Computed values

compound	case	method	remark	Cl 2p3/2 core-level binding energy (CLBE, from the surface's pre-adsorption vacuum level, aligned to one measured peak) [eV]
(-111)-oriented monoclinic HfO2 after surface hydroxylation (2.3 × 10¹⁴ terminal and 2.3 × 10¹⁴ bridging OH groups/cm²)	Cl atom (bonded to Ge, and to Hf of the surface) of intact adsorbed GeCl4, coverage 0.76 per nm²	PBEsol ΔSCF on r2SCAN+rVV10 geometries	its lab check passed, but had no case like this; at best metastable, as a reacted form is lower	203.78